PBE predicts that A15 Mo3Os has a lowest Γ-point phonon frequency excluding acoustic modes (imaginary reported as negative) of 90.80 cm^-1.